- cubic RhAl intermetallic [Pm-3m], vacancy-mediated Sb diffusion, from substitutional Sb on the Rh sublattice plus an Rh vacancy, the most stable pair having Sb on an Al site: RPBE on r²SCAN geometries (remark: the same calculation in r2SCAN missed its lab check; may not be converged with the cell's size; an upper bound) activation energy of diffusion at a fixed vacancy concentration 2.75 eV
- N-modified Ru(0001) (1.3 N nm⁻² added to the bare surface), recoil ejection of N from the surface, outward normal impulse on an outermost nitrogen atom bound to the surface via 3 ruthenium neighbors, 0.76 nm² simulation cell at 0 K: RPBE on r²SCAN geometries (remark: the same calculation in r2SCAN missed its lab check on differences between elements' cohesive energies) frozen-atom removal energy (to take neutral N far away with every atom frozen) 5.99 eV
- polar orthorhombic HfO2 doped with 3.12% Mg (cation-site basis) with both compensating (1.56%) and uncompensated (3.12%) vacancies on the O sites, at zero stress, single quasirandom Hf31MgO61 supercell without domain walls, tensor axes: 1 long axis, 3 along P (P = 0 in fluorite): r2SCAN (remark: not checked against measurements) elastic constant C11 357 GPa, elastic constant C22 387 GPa, elastic constant C33 385 GPa, elastic constant C23 128 GPa, elastic constant C13 106 GPa, elastic constant C12 138 GPa
- monoclinic indium gallium zinc oxide (InGaZnO4) [P2/m], complex formed by Ga on the Zn site and a native O interstitial, ordered cations, spin moment of 1 μB in the 0 charge state and 0 μB in the -1 charge state: DD-r²SCAN (remark: one charge is never the lowest (negative U)) mass-weighted displacement ΔQ between the charge states (0/-1) 4.14 amu^½ Å, largest displacement of an atom between the charge states (0/-1) 0.28 Å
- aminated monoclinic HfO2(001) slab with 3.8 NH2 and 3.8 OH per nm², both in bridge sites, Cl atom (bonded to B, and to Hf of the surface; accepting an H bond from N) of intact adsorbed BCl3, adsorption density 0.95 nm⁻²: r²SCAN ΔSCF on r²SCAN+rVV10 geometries (remark: its lab check passed, but had no case like this; the surface is metastable, as it has a lower form) core-level Cl 2p3/2 binding energy (from the vacuum level of the adsorbate-free surface, calibrated to one measured line) 203.62 eV
- outward B diffusion at the (100) surface of ferromagnetic Ni, boron at 1.8 atoms per nm², moving from its lowest energy minimum at depths of 2.15 to 4.3 Å to its lowest at depths up to 2.15 Å: r²SCAN+rVV10 + harmonic transition-state theory on rescaled rev-vdW-DF2 geometries and vibrations (remark: not checked against measurements; a whole plane shifted sideways, so it may depend on the slab's size; the saddle leads to a state with a displaced host atom) log10 of the rate constant in s⁻¹ (200 °C) 4.3, log10 of the rate constant in s⁻¹ (300 °C) 5.9, log10 of the rate constant in s⁻¹ (400 °C) 7.0
- Sc/Cl co-substituted anatase TiO2 with 1 Sc on the Ti sublattice and 1 Cl on the O sublattice per 16 f.u., stress-free Pm cell, most stable ordering found, in the frame of the ideal anatase cell with a ≤ b: LDA (remark: not checked against measurements) lattice constant a 3.754 Å, lattice constant b 3.796 Å, lattice constant c 9.532 Å, volume per formula unit 33.96 Å³, largest deviation of a cell angle from 90° 0.3 degrees
- zincblende ZnSe, Zn-site P, in the q = +1 charge state: r²SCAN + T-matrix (remark: not checked against measurements; the defect's scattering is probably a little low; a charged defect's resonance can depend on the cell's size) lowest resonant phonon-scattering frequency (sharp or broad, from the scattering phase shifts) 1.1 THz
- cubic Cu [Fm-3m], cleavage fracture along a (100) sheet of B_i defects, 3.92 B atoms/nm² (1 per 4 primitive surface cells), charge-neutral supercell, cleaved between atomic layers 1.79 Å apart: PBEsol on rescaled r²SCAN geometries (remark: not checked against measurements) change in the rigid work of separation per B atom (from the pure crystal's) -0.60 eV, peak traction (in rigid separation, estimated at r2SCAN's peak opening) 24.1 GPa, relative change in the peak traction (from the pure crystal's, estimated at r2SCAN's peak opening) -3.5 %
- adsorbed AlH(CH3)2 splitting into adsorbed AlH(CH3) and adsorbed CH3 on the Al-terminated (110) facet of Al3Ta, precovered with 8.6 CH3O nm⁻², surface cell area 1.4 nm²: optB88-vdW//rev-vdW-DF2 (remark: the same calculation in rev-vdW-DF2 missed its lab check on clean surfaces' barriers; the layer has a lower arrangement that the search missed; the surface itself rearranges; the layer rearranges into a higher form than its reference, and a lower one may exist; only an estimate, as no saddle converged; it binds differently on the clean surface) energy of the transition state less that on the clean surface, both relative to the gas 1.53 eV
- free-standing defect-free H-phase WSe2 monolayer with one Ta adatom, at 6% biaxial tensile strain: rev-vdW-DF2 on r²SCAN+rVV10 geometries (remark: not checked against measurements; a trap on the path costs more to leave; this method shows no barrier at that structure) barrier to pass through the sheet from where it lands -0.09 eV
- c-BN, interstitial Mo atom, neutral charge state: PBEsol (partly with r²SCAN force constants) + T-matrix and Boltzmann transport (remark: the same calculation in r2SCAN missed its lab check; from a small supercell, whose images affect the defect strongly) lattice thermal conductivity at 300 K (1e17 defects/cm³) 858 W/(m K), lattice thermal conductivity at 300 K (1e18 defects/cm³) 785 W/(m K), lattice thermal conductivity at 300 K (1e19 defects/cm³) 502 W/(m K), lattice thermal conductivity at 300 K (1e20 defects/cm³) 169 W/(m K)
- SiH2Cl2* → SiHCl2* + H* on a RuSi(110) slab (CsCl type, Ru/Si-terminated) with a preadsorbed Si coverage of 14.4 nm⁻², surface cell area 0.97 nm²: RPBE//rev-vdW-DF2 (remark: not checked against measurements; the surface itself rearranges) reaction energy (each species adsorbed separately) -0.39 eV
- Be-doped InAlP2 (P-4m2, 6.25% of Al sites substituted, 6.8×10²⁰ cm⁻³), neutral dopants arranged periodically in an ordered alloy, fixed undoped r2SCAN cell, without spin-orbit interaction: LAK on r²SCAN geometries (remark: the same calculation in HSE06 missed its lab check) computed change in the band gap on doping (between the host-like band edges) -0.015 eV
- reaction Co(acac)2* → Co(acac)* + acac* on Al/Co-terminated CoAl(110), acac: acetylacetonate: rev-vdW-DF2 (remark: this method missed its lab check; the program warned about an electronic state) activation barrier from the adsorbed reactant 1.42 eV
- cubic Ag [Fm-3m], gold replacing silver at the pure edge (1/2)⟨110⟩ dislocation, dislocation with b = 1/2⟨110⟩ lying along ⟨112⟩ in the (111) slip plane, defect–image distance 9.9 Å along the line: RPBE on PBEsol geometries (remark: the same calculation in r2SCAN missed its lab check; only the best place tried, as it's hardly bound or is repelled) binding energy to the dislocation (positive if they attract) 0.02 eV